First-principles data

Crystal & Symmetry & Functional & Result & experiment \\
\hline
LiGeTaO$_{5}$ & Cc & r2SCAN & crystal density 5.64 g cm⁻³; energy relative to the most stable decomposition products 5 meV atom⁻¹; cohesion energy 5.97 eV/atom & - \\
Nb$_{5}$SeS & I4mm & r2SCAN & crystal density 7.41 g cm⁻³; energy relative to the most stable decomposition products 26 meV atom⁻¹; cohesion energy 5.96 eV/atom; electronic density of states at the Fermi level N(E$_{F}$) 0.65 per eV per atom & - \\
Y4Sn3 & I-43d & r2SCAN & crystal density 5.87 g cm⁻³; energy relative to the most stable decomposition products -2 meV atom⁻¹; cohesion energy 4.63 eV/atom; electronic density of states at the Fermi level N(E$_{F}$) 0.10 per eV per atom & - \\
Zn$_{2}$I$_{3}$Cl & P222$_{1}$ & r2SCAN+rVV10 & crystal density 4.51 g cm⁻³; cohesion energy 2.23 eV/atom & - \\
RbNaMg$_{3}$Te$_{4}$ & P2 & r2SCAN+rVV10 & crystal density 3.64 g cm⁻³; cohesion energy 3.00 eV/atom & - \\
Cs$_{2}$MgGeBr$_{6}$ & P6$_{3}$mc & r2SCAN+rVV10 & crystal density 4.25 g cm⁻³; energy relative to the most stable decomposition products 23 meV atom⁻¹; cohesion energy 3.18 eV/atom & - \\
GeBr$_{3}$Cl & P6$_{3}$mc & rev-vdW-DF2 & crystal density 3.44 g cm⁻³; energy relative to the most stable decomposition products 17 meV atom⁻¹ & - \\
V2O5 & Pmc21 & r2SCAN & crystal density 3.18 g cm⁻³; energy relative to the most stable decomposition products 11 meV atom⁻¹; cohesion energy 5.83 eV/atom & V2O5 (Pmmn): cohesive energy 5.6292 eV per atom (0 K); V2O5 (orthorhombic, Pmmn): density 3.35 g/cm³ (theoretical density) \\
Pb3InS3Br & P3m1 & r2SCAN & crystal density 6.51 g cm⁻³; energy relative to the most stable decomposition products 41 meV atom⁻¹; cohesion energy 3.30 eV/atom & - \\
LiNiZnSi & F-43m & r2SCAN & crystal density 5.70 g cm⁻³; energy relative to the most stable decomposition products 57 meV atom⁻¹; cohesion energy 3.41 eV/atom; electronic density of states at the Fermi level N(E$_{F}$) 0.25 per eV per atom & - \\
γ-CuBr & F-43m & r2SCAN+D4 & crystal density 5.35 g cm⁻³ & density 5.1 g/cm³ \\
Ba$_{3}$GeN & Pnma & r2SCAN & crystal density 5.17 g cm⁻³; cohesion energy 3.52 eV/atom; electronic density of states at the Fermi level N(E$_{F}$) 0.893 per eV per atom & - \\